Relaxed structures from a DFT study of Mo on Si's site at the 30° Shockley partial in Si (Fd-3m)

They can include metastable forms and reference structures, such as a clean host or a free molecule. Learned potentials proposed many of the starting structures, and made any amorphous part.

The defect in the dipole's cell (MoSi575, charge +2, net moment 1.5 μB), relaxed in r2SCAN:
576
Lattice="20.5541 -18.8822 0.9265 19.5229 18.8822 -0.7957 0 0 15.3992" pbc="T T T"
Si 11.984 6.648 -0.265
Si 11.991 9.028 -0.313
Si 27.571 9.822 -0.26
Si 25.388 6.672 -0.164
Si 25.365 9.022 -0.18
Si 14.231 9.808 -0.201
Si 14.256 12.177 -0.188
Si 16.553 3.533 -0.076
Si 23.238 3.53 -0.053
Si 16.5 5.89 -0.146
Si 23.178 5.884 -0.115
Si 18.726 6.668 -0.117
Si 18.707 9.025 -0.137
Si 20.93 9.807 -0.133
Si 20.939 12.165 -0.108
Si 16.498 12.948 -0.121
Si 23.158 12.951 -0.134
Si 16.558 15.307 -0.055
Si 23.193 15.308 -0.069
Si 21.029 2.743 -0.031
Si 18.797 16.104 -0.025
Si 12.38 -0.407 0.147
Si 18.932 -0.393 0.097
Si 25.772 -0.366 0.113
Si 14.554 0.392 0.078
Si 21.142 0.389 0.087
Si 28.044 0.434 0.112
Si 19.059 -2.746 0.192
Si 12.425 -2.774 0.27
Si 25.8 -2.721 0.285
Si 28.088 -6.66 0.414
Si 10.29 -6.029 0.437
Si 10.284 -3.721 0.437
Si 30.318 -5.845 0.514
Si 30.312 -3.455 0.463
Si 8.051 -6.726 0.557
Si 5.876 -2.769 0.668
Si 32.59 -2.759 0.752
Si 5.948 -0.388 0.845
Si 3.78 0.413 0.937
Si 32.645 -0.412 1.056
Si 39.533 -0.409 1.066
Si 37.338 0.408 1.095
Si 4.062 2.766 1.163
Si 6.331 3.532 1.244
Si 6.377 5.896 1.323
Si 33.096 3.596 1.416
Si 30.865 2.853 1.471
Si 33.132 5.95 1.477
Si 8.626 6.647 1.524
Si 28.709 6.706 1.616
Si 28.695 9.05 1.638
Si 10.875 9.837 1.586
Si 9.183 -0.619 1.717
Si 10.95 2.697 1.685
Si 13.136 5.88 1.686
Si 26.511 5.893 1.75
Si 15.356 9.031 1.737
Si 13.175 3.517 1.768
Si 26.567 3.539 1.809
Si 19.845 5.883 1.817
Si 15.367 6.668 1.763
Si 22.062 6.665 1.808
Si 22.039 9.019 1.789
Si 17.588 9.808 1.784
Si 24.254 9.801 1.752
Si 17.605 12.169 1.808
Si 24.255 12.151 1.773
Si 19.834 12.953 1.824
Si 17.684 2.746 1.872
Si 24.366 2.744 1.872
Si 19.903 3.527 1.88
Si 19.885 15.311 1.894
Si 22.109 16.108 1.878
Si 15.604 -0.396 2.05
Si 22.306 -0.396 2
Si 11.245 0.371 2.043
Si 17.812 0.393 2.015
Si 24.523 0.391 1.974
Si 17.961 -16.106 2.087
Si 20.19 -15.312 2.076
Si 20.191 -3.529 2.123
Si 15.731 -2.75 2.135
Si 22.412 -2.749 2.133
Si 29.316 -0.187 2.137
Si 20.245 -12.952 2.153
Si 15.823 -12.156 2.197
Si 22.476 -12.167 2.171
Si 15.823 -9.803 2.229
Si 22.5 -9.803 2.203
Si 18.042 -9.022 2.195
Si 18.022 -6.667 2.185
Si 24.739 -6.648 2.234
Si 13.574 -5.9 2.246
Si 20.242 -5.885 2.178
Si 13.53 -3.547 2.197
Si 26.976 -3.46 2.241
Si 11.391 -9.06 2.349
Si 24.735 -9.019 2.252
Si 26.978 -5.844 2.315
Si 9.169 -2.879 2.328
Si 29.221 -2.594 2.343
Si 29.2 -9.853 2.41
Si 11.378 -6.721 2.372
Si 31.441 -6.663 2.472
Si 6.943 -5.953 2.498
Si 6.961 -3.614 2.543
Si 33.685 -5.9 2.647
Si 33.726 -3.525 2.712
Si 7.251 0.37 2.695
Mo 31.572 0.945 2.748
Si 35.992 -2.789 2.798
Si 2.708 -0.405 2.854
Si 0.514 0.403 2.902
Si 36.199 -0.429 2.973
Si 34.041 0.459 3.138
Si 7.477 2.709 3.153
Si 34.183 2.825 3.339
Si 32.035 6.716 3.424
Si 9.748 3.434 3.541
Si 29.82 3.604 3.508
Si 9.753 5.826 3.483
Si 29.822 5.953 3.521
Si 11.991 9.029 3.538
Si 11.988 6.648 3.584
Si 14.227 9.818 3.646
Si 27.584 9.813 3.582
Si 14.32 2.738 3.735
Si 27.655 2.746 3.747
Si 16.495 5.885 3.704
Si 23.186 5.883 3.73
Si 18.722 6.665 3.733
Si 25.397 6.674 3.679
Si 18.706 9.024 3.711
Si 25.37 9.026 3.666
Si 20.93 9.807 3.715
Si 14.245 12.192 3.663
Si 20.944 12.166 3.738
Si 16.488 12.956 3.731
Si 23.166 12.952 3.712
Si 21.034 2.743 3.813
Si 16.547 3.526 3.775
Si 23.243 3.528 3.789
Si 16.539 15.318 3.806
Si 23.214 15.311 3.775
Si 18.777 16.107 3.826
Si 18.968 -0.393 3.93
Si 25.59 -0.395 3.938
Si 21.177 0.39 3.914
Si 27.793 0.389 3.871
Si 21.273 -16.112 3.994
Si 16.89 -15.292 4.035
Si 23.516 -15.318 4.02
Si 19.066 -2.747 4.037
Si 14.444 0.389 3.956
Si 23.577 -12.958 4.099
Si 16.918 -12.938 4.111
Si 19.142 -12.162 4.086
Si 19.151 -9.805 4.118
Si 21.376 -9.027 4.124
Si 21.36 -6.669 4.111
Si 16.908 -5.889 4.111
Si 23.588 -5.892 4.142
Si 16.855 -3.535 4.059
Si 23.543 -3.535 4.078
Si 12.418 -2.77 4.127
Si 25.768 -2.743 4.122
Si 12.229 -0.424 4.051
Si 25.819 -12.185 4.165
Si 12.509 -9.831 4.244
Si 25.846 -9.816 4.19
Si 14.716 -9.028 4.166
Si 14.696 -6.677 4.159
Si 28.086 -9.039 4.307
Si 28.096 -6.658 4.265
Si 10.247 -5.91 4.292
Si 10.226 -3.549 4.3
Si 30.343 -3.461 4.308
Si 8.048 -6.722 4.405
Si 30.332 -5.848 4.368
Si 5.917 -2.789 4.509
Si 6.127 -0.427 4.632
Si 32.618 -2.751 4.651
Si 3.916 0.395 4.739
Si 39.444 -0.403 4.924
Si 32.892 -0.415 5.002
Si 37.231 0.407 4.979
Si 4.082 2.758 5.002
Si 30.767 0.545 5.066
Si 6.345 3.522 5.077
Si 6.385 5.891 5.164
Si 33.114 3.631 5.295
Si 33.132 5.968 5.338
Si 30.919 2.851 5.43
Si 8.631 6.647 5.369
Si 10.875 9.838 5.438
Si 10.924 2.683 5.55
Si 13.127 5.87 5.539
Si 28.711 6.689 5.482
Si 28.697 9.038 5.487
Si 13.161 3.502 5.623
Si 26.504 5.899 5.602
Si 15.361 6.662 5.611
Si 15.354 9.027 5.581
Si 22.039 9.018 5.636
Si 17.587 9.805 5.63
Si 24.254 9.798 5.6
Si 24.251 12.148 5.626
Si 17.689 2.746 5.716
Si 24.349 2.744 5.725
Si 19.906 3.527 5.725
Si 26.544 3.549 5.659
Si 19.848 5.882 5.663
Si 22.065 6.664 5.653
Si 17.607 12.166 5.651
Si 19.837 12.953 5.668
Si 19.89 15.312 5.733
Si 22.116 16.109 5.714
Si 17.837 0.393 5.835
Si 17.939 -16.112 5.949
Si 20.173 -15.318 5.928
Si 15.638 -0.397 5.855
Si 22.27 -0.399 5.868
Si 28.84 -0.43 5.872
Si 24.472 0.392 5.851
Si 20.233 -12.959 6.005
Si 22.464 -12.175 6.023
Si 18.042 -9.021 6.049
Si 18.019 -6.667 6.039
Si 20.239 -5.887 6.03
Si 13.537 -3.552 6.044
Si 20.186 -3.532 5.975
Si 15.736 -2.751 5.976
Si 22.405 -2.752 5.984
Si 11.094 0.352 5.992
Si 15.825 -12.15 6.055
Si 15.824 -9.8 6.084
Si 22.486 -9.815 6.054
Si 24.72 -9.04 6.103
Si 24.711 -6.678 6.083
Si 13.579 -5.906 6.087
Si 26.904 -3.537 6.088
Si 11.39 -9.066 6.173
Si 11.38 -6.728 6.172
Si 26.943 -5.898 6.163
Si 29.141 -2.749 6.178
Si 29.202 -9.853 6.258
Si 31.445 -6.663 6.33
Si 6.937 -5.956 6.35
Si 9.145 -2.869 6.305
Si 6.944 -3.618 6.421
Si 33.688 -5.9 6.514
Si 33.733 -3.53 6.597
Si 2.754 -0.401 6.64
Si 7.09 0.399 6.645
Si 35.988 -2.765 6.667
Si 0.551 0.403 6.698
Si 36.111 -0.397 6.9
Si 9.142 -0.616 6.959
Si 33.904 0.454 7.021
Si 7.448 2.727 7.022
Si 34.161 2.806 7.187
Si 9.745 5.831 7.336
Si 32.025 6.731 7.284
Si 9.733 3.443 7.396
Si 29.822 3.575 7.409
Si 29.822 5.927 7.396
Si 11.985 6.647 7.435
Si 11.993 9.026 7.387
Si 27.574 9.814 7.422
Si 25.387 6.673 7.531
Si 25.365 9.022 7.516
Si 14.232 9.808 7.496
Si 14.259 12.176 7.512
Si 14.334 2.738 7.581
Si 27.643 2.769 7.589
Si 16.555 3.531 7.622
Si 23.231 3.53 7.642
Si 16.501 5.888 7.551
Si 23.177 5.884 7.581
Si 18.727 6.666 7.581
Si 18.707 9.024 7.559
Si 20.93 9.807 7.564
Si 20.938 12.165 7.588
Si 16.499 12.952 7.576
Si 23.157 12.951 7.562
Si 16.56 15.312 7.647
Si 23.192 15.309 7.627
Si 21.024 2.742 7.665
Si 18.799 16.107 7.672
Si 21.281 -16.114 7.834
Si 12.383 -0.408 7.847
Si 18.928 -0.394 7.792
Si 25.587 -0.403 7.791
Si 14.558 0.391 7.777
Si 21.137 0.388 7.777
Si 27.773 0.422 7.764
Si 16.864 -15.308 7.899
Si 23.523 -15.323 7.858
Si 23.58 -12.963 7.942
Si 19.134 -12.169 7.939
Si 16.847 -3.531 7.911
Si 23.531 -3.538 7.931
Si 19.058 -2.748 7.889
Si 16.911 -12.95 7.966
Si 25.823 -12.195 8.01
Si 19.148 -9.811 7.969
Si 25.845 -9.825 8.038
Si 14.71 -9.025 8.019
Si 21.372 -9.031 7.976
Si 14.686 -6.675 8.012
Si 21.357 -6.673 7.962
Si 16.899 -5.886 7.963
Si 23.583 -5.896 7.993
Si 12.426 -2.775 7.969
Si 25.756 -2.754 7.979
Si 12.494 -9.806 8.099
Si 28.086 -6.667 8.117
Si 10.29 -6.031 8.134
Si 10.285 -3.722 8.136
Si 28.084 -9.047 8.158
Si 8.052 -6.731 8.245
Si 30.323 -5.85 8.221
Si 30.326 -3.463 8.176
Si 5.875 -2.769 8.363
Si 32.595 -2.717 8.517
Si 5.944 -0.388 8.536
Si 3.774 0.413 8.626
Si 39.532 -0.406 8.746
Si 37.339 0.405 8.789
Si 4.06 2.766 8.86
Si 6.329 3.531 8.942
Si 32.801 -0.373 8.962
Si 6.376 5.895 9.023
Si 33.109 3.622 9.147
Si 33.135 5.96 9.185
Si 8.626 6.646 9.224
Si 28.693 6.735 9.315
Si 28.687 9.07 9.332
Si 10.876 9.834 9.287
Si 9.181 -0.619 9.415
Si 10.95 2.696 9.384
Si 30.904 2.875 9.351
Si 13.137 5.879 9.385
Si 15.359 9.026 9.432
Si 24.254 9.802 9.45
Si 13.176 3.516 9.468
Si 26.541 3.551 9.517
Si 19.846 5.882 9.516
Si 26.502 5.904 9.452
Si 15.369 6.664 9.46
Si 22.063 6.664 9.507
Si 22.039 9.019 9.487
Si 17.59 9.806 9.481
Si 17.609 12.167 9.503
Si 24.254 12.152 9.471
Si 19.837 12.952 9.521
Si 17.685 2.746 9.572
Si 24.346 2.747 9.574
Si 19.903 3.526 9.58
Si 19.89 15.311 9.591
Si 22.113 16.108 9.575
Si 22.266 -0.399 9.711
Si 28.821 -0.384 9.722
Si 11.244 0.37 9.742
Si 17.821 0.393 9.719
Si 24.463 0.393 9.697
Si 17.965 -16.112 9.792
Si 20.189 -15.316 9.775
Si 20.183 -3.532 9.825
Si 22.4 -2.753 9.837
Si 15.734 -2.749 9.836
Si 15.61 -0.395 9.751
Si 20.241 -12.958 9.853
Si 22.471 -12.177 9.871
Si 15.824 -12.149 9.906
Si 15.825 -9.8 9.933
Si 22.489 -9.816 9.903
Si 18.042 -9.021 9.897
Si 18.02 -6.667 9.886
Si 24.71 -6.678 9.934
Si 13.575 -5.898 9.946
Si 20.238 -5.887 9.88
Si 13.532 -3.545 9.896
Si 26.901 -3.531 9.942
Si 24.721 -9.04 9.952
Si 26.941 -5.894 10.015
Si 9.169 -2.879 10.026
Si 29.125 -2.713 10.029
Si 30.885 0.616 9.971
Si 29.201 -9.855 10.111
Si 11.389 -9.054 10.052
Si 11.378 -6.717 10.073
Si 31.451 -6.667 10.174
Si 6.943 -5.955 10.189
Si 6.96 -3.615 10.238
Si 33.699 -5.91 10.353
Si 33.747 -3.545 10.419
Si 7.245 0.369 10.391
Si 36.013 -2.776 10.502
Si 2.711 -0.404 10.546
Si 0.519 0.403 10.591
Si 36.288 -0.421 10.71
Si 34.129 0.391 10.796
Si 7.474 2.708 10.852
Si 34.204 2.768 11.008
Si 32.031 6.728 11.128
Si 9.746 3.433 11.24
Si 29.788 3.729 11.23
Si 9.752 5.824 11.183
Si 29.791 6.038 11.241
Si 11.993 9.026 11.238
Si 11.988 6.646 11.284
Si 14.233 9.804 11.345
Si 27.577 9.829 11.279
Si 14.321 2.738 11.435
Si 27.656 2.773 11.437
Si 16.497 5.885 11.404
Si 23.182 5.886 11.433
Si 18.724 6.665 11.432
Si 25.391 6.679 11.384
Si 18.707 9.024 11.41
Si 25.368 9.031 11.368
Si 20.931 9.807 11.415
Si 14.257 12.171 11.359
Si 20.945 12.166 11.438
Si 16.497 12.947 11.43
Si 23.167 12.952 11.412
Si 21.031 2.744 11.518
Si 16.548 3.526 11.476
Si 23.237 3.53 11.496
Si 16.555 15.307 11.499
Si 23.215 15.311 11.475
Si 18.791 16.105 11.527
Si 18.972 -0.39 11.645
Si 21.182 0.392 11.642
Si 27.713 0.409 11.622
Si 21.276 -16.113 11.693
Si 16.884 -15.307 11.738
Si 23.517 -15.32 11.719
Si 19.068 -2.745 11.743
Si 25.541 -0.394 11.659
Si 14.446 0.389 11.656
Si 23.577 -12.959 11.799
Si 16.922 -12.95 11.81
Si 19.141 -12.166 11.786
Si 19.15 -9.808 11.819
Si 21.374 -9.029 11.825
Si 21.356 -6.671 11.813
Si 16.91 -5.885 11.813
Si 23.582 -5.895 11.844
Si 16.857 -3.532 11.762
Si 23.533 -3.537 11.784
Si 12.418 -2.768 11.826
Si 25.753 -2.744 11.832
Si 12.23 -0.423 11.751
Si 25.819 -12.186 11.866
Si 12.512 -9.823 11.947
Si 25.845 -9.818 11.89
Si 14.718 -9.019 11.867
Si 14.698 -6.67 11.86
Si 28.085 -9.041 12.008
Si 28.094 -6.661 11.964
Si 10.246 -5.906 11.993
Si 10.225 -3.546 11.999
Si 30.345 -3.457 12.006
Si 8.043 -6.711 12.102
Si 30.332 -5.845 12.06
Si 5.918 -2.792 12.208
Si 32.631 -2.742 12.335
Si 6.124 -0.428 12.332
Si 3.912 0.394 12.44
Si 30.946 0.61 12.43
Si 39.498 -0.409 12.638
Si 32.999 -0.412 12.69
Si 37.31 0.401 12.685
Si 4.081 2.757 12.702
Si 6.345 3.522 12.778
Si 6.385 5.89 12.865
Si 30.944 2.873 13.042
Si 33.141 3.62 12.954
Si 33.149 5.959 13.024
Si 8.631 6.646 13.07
Si 10.875 9.84 13.136
Si 10.923 2.683 13.249
Si 13.127 5.869 13.239
Si 28.689 6.751 13.189
Si 28.685 9.082 13.197
Si 13.16 3.502 13.322
Si 26.503 5.904 13.306
Si 15.362 6.66 13.313
Si 15.355 9.024 13.284
Si 22.038 9.019 13.338
Si 17.589 9.803 13.332
Si 24.253 9.8 13.303
Si 24.25 12.149 13.328
Si 17.689 2.748 13.42
Si 24.353 2.745 13.429
Si 19.906 3.529 13.43
Si 26.545 3.549 13.36
Si 19.847 5.884 13.365
Si 22.064 6.665 13.356
Si 17.611 12.163 13.353
Si 19.84 12.951 13.37
Si 19.894 15.31 13.436
Si 22.12 16.109 13.418
Si 29.023 -0.338 13.474
Si 17.835 0.396 13.542
Si 17.958 -16.114 13.645
Si 20.183 -15.314 13.631
Si 15.637 -0.395 13.557
Si 22.301 -0.392 13.598
Si 24.516 0.397 13.606
Si 20.24 -12.955 13.705
Si 22.469 -12.169 13.723
Si 15.833 -12.144 13.748
Si 18.047 -9.016 13.748
Si 18.024 -6.663 13.741
Si 20.243 -5.882 13.733
Si 13.537 -3.548 13.745
Si 20.192 -3.526 13.68
Si 15.736 -2.749 13.677
Si 22.413 -2.746 13.695
Si 11.092 0.352 13.691
Si 15.83 -9.795 13.782
Si 22.492 -9.808 13.754
Si 24.726 -9.029 13.804
Si 24.722 -6.664 13.783
Si 13.58 -5.9 13.788
Si 26.93 -3.506 13.785
Si 11.39 -9.057 13.875
Si 11.382 -6.721 13.873
Si 26.956 -5.875 13.86
Si 29.163 -2.684 13.856
Si 29.202 -9.853 13.959
Si 31.445 -6.659 14.024
Si 9.144 -2.868 14.005
Si 6.936 -5.956 14.054
Si 6.943 -3.618 14.124
Si 33.696 -5.919 14.202
Si 33.747 -3.558 14.258
Si 7.087 0.397 14.346
Si 36.002 -2.78 14.355
Si 2.767 -0.403 14.354
Si 0.569 0.402 14.416
Si 36.187 -0.42 14.591
Si 9.14 -0.616 14.659
Si 33.993 0.41 14.69
Si 7.447 2.726 14.722
Si 34.169 2.771 14.858
Si 29.809 3.621 14.982
Si 9.745 5.831 15.036
Si 32.039 6.73 14.967
Si 9.732 3.443 15.096
Si 29.828 5.962 15.065
Si 14.332 2.739 15.281
Si 27.669 2.754 15.274
Si 21.287 -16.112 15.537
Si 16.864 -15.31 15.588
Si 23.527 -15.321 15.561
Si 23.583 -12.96 15.643
Si 19.138 -12.166 15.637
Si 16.848 -3.529 15.612
Si 23.566 -3.516 15.634
Si 16.915 -12.952 15.658
Si 25.825 -12.191 15.71
Si 19.154 -9.806 15.668
Si 25.847 -9.821 15.738
Si 14.713 -9.021 15.715
Si 21.38 -9.022 15.676
Si 14.688 -6.672 15.711
Si 21.372 -6.661 15.663
Si 16.901 -5.884 15.663
Si 23.601 -5.877 15.694
Si 12.501 -9.806 15.795
Si 28.084 -9.041 15.858
